DFT results

Q: What does OFR2 give for Rh2NiInB (P4/mmm, #123)?
A: The atomic volume is 13.0 A^3/atom.

Q: What does B1WC give for Li2H6PtO6 (P-3, #147) ((0001) in-plane biaxial strain of -2.25%, no out-of-plane cell relaxation)?
A: The calculated VBM–CBM gap is 4.37 eV.

Q: What does r2SCAN+D3(BJ) give for CsRbAuI (F-43m, #216)?
A: The calculated VBM–CBM gap is 3.28 eV.

Experiment gives unstrained KNbO3 (perovskite, Amm2) a static permittivity of 700 (298 K).
Task: estimate the r2SCAN+D3(BJ) result for rhombohedral perovskite KNbO3 ((11-20) in-plane biaxial strain of +2%).
Answer: static k value 28.9

Q: What does DFT-PBEsol give for Ba4Sc4As3P (I4mm, #107)?
A: The aggregate compressional wave velocity VP is 3.129 km/s, the isotropic aggregate VS is 1.765 km/s and the Debye characteristic temperature from elastic data is 185.1 K.

Q: What does AM05 give for La2CoNiSe6 (R-3, #148)?
A: The atomic volume is 20.5 A^3/atom.

Task: estimate the rMS-RPBEl result for Sr2ZrTiO6 (C2/m, #12) (remark: doubtful).
Answer: hole effective mass (harmonic mean over directions) 1.843 m0

Q: What does DFT-HSE06 give for In2GaP3 (I-4m2, #119) (at 2 gigapascals)?
A: The calculated VBM–CBM gap is 1.79 eV.